{"formula": "LiRaFeF6", "sg": "P312", "case": "(11-20) surface, 5.3 Å film", "xc": "r2SCAN", "highest spin magnetic moment among all atomic sites [Bohr magnetons]": 4.089}
{"formula": "Cr2Si2O7", "sg": "C2/m, no. 12", "xc": "PBEsol", "remark": "not the ground state", "highest spin magnetic moment among all atomic sites [Bohr magnetons]": 2.551}
{"formula": "(11-20)-oriented CsYMnBr6 surface", "sg": "P312, no. 149", "case": "7.0 Å thick film", "xc": "HSE06", "highest spin magnetic moment among all atomic sites [Bohr magnetons]": 4.552}
{"formula": "KCrO2", "sg": "P63/mmc", "case": "(11-20) surface, 6.1 Å film", "xc": "r2SCAN", "remark": "not the ground state", "highest spin magnetic moment among all atomic sites [Bohr magnetons]": 2.576}
{"formula": "GdTe2", "sg": "P4/nmm", "case": "(100) surface, 4.4 Å film", "xc": "PBEsol", "highest spin magnetic moment among all atomic sites [Bohr magnetons]": 6.954}
{"formula": "K2CuVSe4", "sg": "Fddd", "case": "(100) surface, 4.2 Å film", "xc": "HISS", "highest spin magnetic moment among all atomic sites [Bohr magnetons]": 2.532}
{"formula": "Sr2MnO3F", "sg": "P4/nmm", "case": "(100) surface, 3.8 Å film", "xc": "r2SCAN", "remark": "not the ground state", "highest spin magnetic moment among all atomic sites [Bohr magnetons]": 3.290}
{"formula": "(11-20)-oriented copper chromium disulfide surface", "sg": "R3m, no. 160", "case": "6.9 Å thick film", "xc": "WC", "highest spin magnetic moment among all atomic sites [Bohr magnetons]": 2.974}
{"formula": "Pr2SOTe", "sg": "F222, no. 22", "xc": "PBEsol", "highest spin magnetic moment among all atomic sites [Bohr magnetons]": 1.914, "ΔE_mix vs. I4/mmm Pr2O2Te and I4/mmm Pr2S2Te [meV atom⁻¹]": 266.9}
{"formula": "InGa3Al4P8", "sg": "R3m, no. 160", "case": "neutral missing P atom (site 8 of 8), 48-site supercell", "xc": "r2SCAN", "highest spin magnetic moment among all atomic sites [Bohr magnetons]": 0.123}
{"formula": "Gd3CoAlS7", "sg": "P63, no. 173", "xc": "PBEsol", "highest spin magnetic moment among all atomic sites [Bohr magnetons]": 6.925}
{"formula": "Mn2GeI6", "sg": "P-31m", "xc": "SCAN+rVV10", "remark": "not the ground state", "highest spin magnetic moment among all atomic sites [Bohr magnetons]": 4.468}